First-principles data

strontium lead hydride (SrPbH<sub>4</sub>) (P4/nmm)
functional: LAK
remark: doubtful: it includes the strain energy of another functional's geometry
formation energy: -0.19 eV per atom

Hg<sub>4</sub>S<sub>2</sub>SeTe (P3m1), P3m1 ordered phase, 30% dissimilar pairs
functional: DFT-PBEsol
remark: doubtful
formation energy: -0.14 eV per atom

lead zirconium tin oxide (Pb<sub>2</sub>ZrSnO<sub>6</sub>) (R3m)
functional: DFT (r2SCAN)
remark: doubtful: it includes the strain energy of another functional's geometry
formation energy: -2.24 eV per atom

AlB<sub>3</sub>N<sub>2</sub>Sb<sub>2</sub> (Pmm2)
functional: DFT-PBEsol
formation energy: 0.21 eV per atom

titanium zirconium nitride (TiZrN<sub>2</sub>) (P-6m2)
functional: DFT (LDA)
formation energy: -2.06 eV per atom

As<sub>3</sub>Ga<sub>5</sub>P<sub>2</sub> (R3m)
functional: DFT (LDA)
formation energy: -0.35 eV per atom

Ta3Co5B2 (P4/mbm)
functional: DFT-PBE
formation energy: -0.39 eV per atom

thallium iodide, sheet
functional: DFT-PBEsol
formation energy: -0.68 eV per atom

gallium aluminum antimonide (Ga<sub>5</sub>AlSb<sub>6</sub>) (P3m1)
functional: r²SCAN+rVV10
remark: doubtful: it includes the strain energy of another functional's geometry
formation energy: -0.19 eV per atom

barium orthostannate (I4/mmm)
functional: DFT-PBEsol
remark: doubtful: it includes the strain energy of another functional's geometry
formation energy: -2.41 eV per atom

barium strontium titanium oxide (BaSr<sub>2</sub>Ti<sub>3</sub>O<sub>9</sub>) (P4/mmm)
functional: DFT-PBE
remark: doubtful: it includes the strain energy of another functional's geometry
formation energy: -3.11 eV per atom

Ba-Zr-Pt compound BaZrPt<sub>4</sub> (F-43m)
functional: PET-OMat-S (machine-learned potential)
formation energy: -0.53 eV per atom

I<sub>3</sub>P<sub>3</sub>Sc<sub>8</sub> (C2/m)
functional: SevenNet-0 (machine-learned potential)
formation energy: -0.92 eV per atom

Be-Zn compound Be<sub>5</sub>Zn (P6/mmm)
functional: DFT (r2SCAN)
remark: doubtful: it includes the strain energy of another functional's geometry
formation energy: 0.14 eV per atom

CoNiCu (Cm)
functional: MACE-MPA-0 (machine-learned potential)
formation energy: 0.06 eV per atom

Ti4SSeTe6 (Pm)
functional: rev-vdW-DF2
formation energy: -0.75 eV per atom